First-principles data

formula	system	method	remark	result
bare Cu(100) substrate	ordered monolayer of the phosphonic acid C4H11O3P (R-PO(OH)2 → RPO3* + H2, R = butyl), molecules packed at 3.94 per nm², 1 to a cell	rev-vdW-DF2	this kind of calculation missed its lab check; such changes were mostly too negative	change in work function on coating -0.09 eV
alpha-phase Al₂O₃ with a clean exposed (0001) plane	ordered monolayer of the carboxylic acid C13H26O2 (R-COOH → RCOO* + H*, R = dodecyl, H* on a surface anion), molecules packed at 3.41 per nm², 2 to a cell	optB88-vdW on rev-vdW-DF2 geometries	this kind of calculation missed its lab check; such changes were mostly too negative	change in work function on coating (the step in the vacuum level, with no band bending) -0.81 eV
bare monoclinic HfO2(-111)	ordered monolayer of the carboxylic acid C19H38O2 (R-COOH → RCOO* + H*, R = octadecyl, H* on a surface anion), 2.29 molecules per nm², 1 per cell	r²SCAN+rVV10 on rev-vdW-DF2 geometries	this kind of calculation missed its lab check; such changes were mostly too negative	change in work function on coating (the step in the vacuum level, with no band bending) -1.44 eV